1. trigonal As1 Cr1 Rh1 in P31m, Cu at the Cr position (CuCr), 1-in-9 replacement: r²SCAN (remark: not the ground state) a-axis length 6.454 Å, c-axis lattice parameter 3.713 Å, mean distance between the dopant and its 11 nearest neighbours 2.812 Å, ΔV$_{atom}$/V$_{atom}$ -0.692 %
2. trigonal Br6 Hf1 Ti1 in P-31m, Se at the Br position (SeBr), doped with 16.7% selenium: r2SCAN+D3(BJ) a-axis length 6.620 Å, c-axis lattice parameter 6.299 Å, mean distance between the dopant and its 2 nearest neighbours 2.476 Å, ΔV$_{atom}$/V$_{atom}$ 0.669 %
3. Sc4Ir2Rh in R-3m: r²SCAN a-axis length 4.515 Å, c-axis lattice parameter 22.08 Å, density ρ 8.525 g/cm³, average nearest-neighbor distance ⟨d$_{NN}$⟩ 2.746 Å, separation of the closest pair of atoms 2.736 Å
4. rhombohedral Pd4 Sc2 Y1 Zn1 in R-3m, La at the Y position (LaY), 1-in-4 replacement: r²SCAN a-axis length 4.575 Å, c-axis lattice parameter 24.30 Å, mean distance between the dopant and its 8 nearest neighbours 3.070 Å, ΔV$_{atom}$/V$_{atom}$ 2.000 %
5. trigonal Cu1 In2 Ni1 Pd1 in P3m1: r²SCAN a-axis length 4.312 Å, c-axis lattice parameter 10.61 Å
6. cubic Ba7 Ca1 in Fm-3m: r²SCAN a-axis length 12.67 Å
7. D019 Fe$_{3}$Ga, Au at the Ga position (AuGa), 1-in-6 replacement: r²SCAN a-axis length 5.200 Å, c-axis lattice parameter 4.257 Å, mean distance between the dopant and its 12 nearest neighbours 2.681 Å, ΔV$_{atom}$/V$_{atom}$ 2.210 %
8. rock-salt InAs in Fm-3m, Ir substituting for In, 1 in 16: r²SCAN a-axis length 5.666 Å, mean distance between the dopant and its 6 nearest neighbours 2.503 Å, ΔV$_{atom}$/V$_{atom}$ -0.955 %